rhombohedral K4CdSb2 (R-3m) was studied in DFT (LDA), where its bulk modulus equals 15 GPa.

Within DFT-PBEsol, AlAs (aluminum arsenide) (under 2 GPa) is found to have a bulk modulus of 80 GPa. Experimentally, AlAs (zincblende, F-43m) at ambient pressure has a bulk modulus of 74 GPa.

cubic lithium antimonide (uniaxial strain ∥ [111]: -0.75%) was studied in DFT-PBEsol, where its bulk modulus equals 35 GPa.

B1 sodium iodide (under 1 GPa) was studied in PET-OMAD-S (machine-learned potential), where its bulk modulus equals 21 GPa. Measurements on NaI (Fm-3m) at ambient pressure find a bulk modulus of 14.9 GPa (ultrasonic).

tetragonal BaCdO2 (P4/mmm) was studied in DFT-PBEsol, where its bulk modulus equals 93 GPa.

NiCu2Hg (P4/mmm) was studied in DFT (LDA), where its bulk modulus equals 176 GPa.

trigonal CaGaSiH (P3m1) was studied in DFT-PBEsol, where its bulk modulus equals 60 GPa.

Within DFT-PBEsol, fcc calcium (Fm-3m) (under 3 GPa) is found to have a bulk modulus of 26 GPa. Experiment gives Ca (Fm-3m) at ambient pressure a bulk modulus of 17.4 GPa (isothermal, piston-cylinder compression).

cubic CaF2 (calcium fluoride) (Fm-3m) (under 16 GPa) was studied in DFT-PBEsol, where its bulk modulus equals 155 GPa. In the lab, CaF2 (cubic, Fm-3m) at ambient pressure shows a bulk modulus of 88 GPa (polycrystal, 293 K).

Within DFT-PBEsol, Al3NP2 (P3m1) is found to have a bulk modulus of 102 GPa.

cubic rubidium selenide (under biaxial strain of +2.4% in the (001) plane) was studied in DFT-PBEsol, where its bulk modulus equals 13 GPa.

Within DFT-PBEsol, antifluorite lithium selenide is found to have a bulk modulus of 35 GPa.